Simulation summary

Within r2SCAN+rVV10, monoclinic Mn2Te3 [C2/m, no. 12] is found to have a net spin moment (with spin-orbit coupling) of 8.06 μB per formula unit. orthorhombic Ca2LaPt [Pnma, no. 62] was studied in r2SCAN, where its net spin moment (with spin-orbit coupling) equals 0.39 μB per formula unit. Within r2SCAN, tetragonal TiTaNi14 [P4/mmm, no. 123] is found to have a net spin moment (with spin-orbit coupling) of 5.45 μB per formula unit. Within r2SCAN, monoclinic K2Pu2O7 [C2/c, no. 15] is found to have a net spin moment (with spin-orbit coupling) of 3.72 μB per formula unit.